According to GFN1-xTB (tight binding), a nanosheet of C (+0.5% biaxial strain in its plane) has an energy relative to the unstrained structure of 1.935 meV per atom and a mean in-plane 2D stress (positive = tensile) of 2.344 N/m.

At the r²SCAN level, ordered Ge₀.₂₅Si₀.₇₅ [#63] (+3% uniaxial strain along [001]) shows an energy relative to the unstrained structure of 9.158 meV per atom and a stress along the uniaxial loading direction (positive for tension) of 4.701 GPa.